Calculated properties

| Compound | Theory | Remark | Q ∥ [1-10] (incl. any defect formation) [eV] | Q ∥ [11-4] (incl. any defect formation) [eV] |
|---|---|---|---|---|
| Cl diffusion along the Σ9 (221)[1-10] symmetric tilt grain boundary in fcc Cu | r²SCAN | this method missed its lab check | 0.64 | 0.72 |